Computed values

Co3Ni3GeSi5 [Pmm2] / DFT-LDA (remark: doubtful: it includes the strain energy of another functional's geometry) / energy of formation -0.48 eV/atom
Pt$_{2}$Cu$_{4}$Al$_{9}$ [R3, no. 146], neutral aluminum vacancy (site 5 of 5), vs. pure elements, 30 atoms/cell / optB88-vdW (remark: doubtful: it includes the strain energy of another functional's geometry) / defect formation energy 0.92 eV
DyTi$_{2}$In$_{4}$ [I4/mmm, no. 139] / PBEsol+DMFT (remark: 4f levels left out) / computed band gap 0.00 eV
(010)-oriented Nb$_{2}$VSe$_{4}$ surface [C2/m, no. 12], thickness t = 6.9 Å / HSE06 hybrid DFT (remark: not the ground state; doubtful) / computed band gap 0.35 eV
InNiO$_{3}$ [R3c, no. 161], substitutional cobalt on the nickel site, 1/8 substitution / vdW-DF2 / largest spin moment on one atom 0.890 μB
HfZrS2Se2 [C2/m], sheet, 3 layers / r²SCAN+rVV10 / mean electron mass 0.47 m_e
(110)-oriented TiRuRhZn surface [P4mm, no. 99], thickness t = 6.5 Å / HSE06 hybrid DFT / computed band gap 0.00 eV
(0001)-oriented D019 MoIr$_{3}$ surface, thickness t = 8.7 Å / r2SCAN meta-GGA / mean distance to the nearest neighbour 2.637 Å / distance between the film's outermost nuclei 6.479 Å / shortest distance between two atoms 2.617 Å
Ge$_{5}$Si [P2$_{1}$/m, no. 11] / SCAN / computed band gap 0.39 eV
(100)-oriented AgCu$_{4}$Al$_{2}$ surface [I4/mmm, no. 139], thickness t = 4.5 Å / vdW-DF2 / work function 4.23 eV
RaPdO$_{2}$ [Cmcm, no. 63], substitutional phosphorus on the oxygen site, 1/16 substitution / r2SCAN meta-GGA (remark: doubtful) / computed widest gap near the Fermi level 0.339 eV
HfPdSi [P2$_{1}$/m, no. 11] / GGA-PBEsol / density of states within about 0.4 eV of the Fermi level 0.315 states/eV per atom